First-principles data

Crystal & Space group & Method & Remark & Maximum zone-center phonon frequency (no LO-TO splitting) [cm-1] \\
\hline
CuIn4Sb4S & R3m & PET-OMat-S (machine-learned potential) & without LO-TO splitting & 287 \\
ZrZn5 & Cmmm & PET-MAD-S 1.6 (machine-learned potential) & without LO-TO splitting & 231 \\